{"compound": "orthorhombic TaNi5 intermetallic", "space_group": "Cmmm", "system": "Sc-for-Ta substitution (ScTa), substitution level 1/6", "method": "PET-OMAD-S (machine-learned potential)", "substitution energy [eV]": -0.01}
{"compound": "Mg3Pt12Bi", "space_group": "P4/mmm", "system": "Ag substituting for Pt (site 3 of 5), 1 in 24", "method": "GGA-PBEsol", "substitution energy [eV]": 0.53}
{"compound": "monoclinic zirconium tin selenide ZrSn3Se8", "space_group": "P2/m", "system": "Al-for-Sn substitution (AlSn) (site 1 of 2), substitution level 1/9", "method": "optPBE-vdW", "remark": "doubtful: it includes the strain energy of another functional's geometry", "substitution energy [eV]": -0.65}
{"compound": "bcc V", "system": "substitutional Y (Y_{V}), substitution level 1/32", "method": "GGA-PBEsol", "substitution energy [eV]": 2.45}
{"compound": "trigonal barium strontium niobium oxide Ba3SrNb2O9", "space_group": "P-3m1", "system": "Na-for-Ba substitution (NaBa) (12-fold site), substitution level 1/9", "method": "r²SCAN+D3(BJ)-ATM", "remark": "doubtful: the cell's symmetry or starting geometry may have kept it from a lower structure", "substitution energy [eV]": 5.53}
{"compound": "MgTaRuIr", "space_group": "F-43m", "system": "Al substituting for Mg, 1 in 8", "method": "HSE06", "remark": "doubtful: it includes the strain energy of another functional's geometry", "substitution energy [eV]": -0.55}
{"compound": "L12 TiPd3", "space_group": "Pm-3m", "system": "Na substituting for Ti, 1 in 8", "method": "r²SCAN", "substitution energy [eV]": 1.41}
{"compound": "A15 Cr3Ge", "system": "Co-for-Ge substitution (CoGe), substitution level 1/8", "method": "OFR2", "remark": "doubtful: it includes the strain energy of another functional's geometry", "substitution energy [eV]": 0.84}